DFT results

MgZr2Pt9 in P4/mmm | SevenNet-l3i5 (machine-learned potential) | shear modulus (Hill average) 67.56 GPa | Young's modulus (Hill average) 182.5 GPa | elastic constant C11 277.8 GPa | elastic constant C12 167.6 GPa | elastic constant C13 167.2 GPa | elastic constant C33 277.2 GPa
Ti2Mn2Ir2GaAl in P-4m2 | PET-OMat-S (machine-learned potential) | shear modulus (Hill average) 89.29 GPa | Young's modulus (Hill average) 234.9 GPa | elastic constant C11 341.3 GPa | elastic constant C12 127.1 GPa | elastic constant C13 167.3 GPa | elastic constant C33 303.6 GPa